[DFT (r2SCAN)] Mn2IrPt9 (P4/mmm): elastic constant (C11) = 341 GPa, elastic constant (C12) = 203 GPa, elastic constant (C13) = 194 GPa, elastic constant (C33) = 334 GPa, elastic constant (C44) = 108 GPa, elastic constant (C66) = 110 GPa
[r2SCAN+rVV10] NbV3Te8 (Cm, monoclinic): elastic constant (C44) = 10.3 GPa, elastic constant (C55) = 9.1 GPa, elastic constant (C66) = 26.3 GPa, elastic constant (C15) = -0.4 GPa, elastic constant (C25) = 0.9 GPa, elastic constant (C35) = 0.0 GPa
[DFT (r2SCAN)] Zr3RhS (Cmcm, orthorhombic): elastic constant (C11) = 224 GPa, elastic constant (C12) = 112 GPa, elastic constant (C13) = 89.4 GPa, elastic constant (C22) = 183 GPa, elastic constant (C23) = 98.4 GPa, elastic constant (C33) = 238 GPa
[DFT (r2SCAN)] YRuSi2 (P2_1/m, monoclinic): elastic constant (C44) = 74.6 GPa, elastic constant (C55) = 54.3 GPa, elastic constant (C66) = 79.8 GPa, elastic constant (C15) = -10.7 GPa, elastic constant (C25) = 19.8 GPa, elastic constant (C35) = -17.9 GPa
[DFT (r2SCAN)] BaGa2Ge2O8 (C2/c, monoclinic): elastic constant (C11) = 121 GPa, elastic constant (C12) = 40.2 GPa, elastic constant (C13) = 60.8 GPa, elastic constant (C22) = 145 GPa, elastic constant (C23) = 47.1 GPa, elastic constant (C33) = 102 GPa
[DFT (r2SCAN)] VSnSb (Fmmm): elastic constant (C11) = 127 GPa, elastic constant (C12) = 45.7 GPa, elastic constant (C13) = 33.9 GPa, elastic constant (C22) = 187 GPa, elastic constant (C23) = 40.2 GPa, elastic constant (C33) = 169 GPa
[r2SCAN+rVV10] FeNbTe2 (P2_1/c, monoclinic): elastic constant (C46) = -2.2 GPa
[DFT (r2SCAN)] Mn3SnC (Pm-3m, cubic): elastic constant (C11) = 187 GPa, elastic constant (C12) = 47.4 GPa, elastic constant (C44) = 56.2 GPa
[DFT (r2SCAN)] LaCoSi3 (I4mm): elastic constant (C11) = 214 GPa, elastic constant (C12) = 64.5 GPa, elastic constant (C13) = 73.8 GPa, elastic constant (C33) = 229 GPa, elastic constant (C44) = 77.4 GPa, elastic constant (C66) = 74.0 GPa
[r2SCAN+rVV10] defect chalcopyrite zinc aluminum telluride: elastic constant (C16) = 0.4 GPa
[DFT (r2SCAN)] Zr4O5N2 (P1, triclinic): elastic constant (C24) = 1.7 GPa, elastic constant (C25) = -2.5 GPa, elastic constant (C26) = 27.8 GPa, elastic constant (C34) = -5.9 GPa, elastic constant (C35) = -0.1 GPa, elastic constant (C36) = -28.2 GPa
[DFT (r2SCAN)] Sc8Al2Sn (C2/m, monoclinic): elastic constant (C44) = 44.6 GPa, elastic constant (C55) = 26.2 GPa, elastic constant (C66) = 51.0 GPa, elastic constant (C15) = -15.5 GPa, elastic constant (C25) = 24.3 GPa, elastic constant (C35) = -10.0 GPa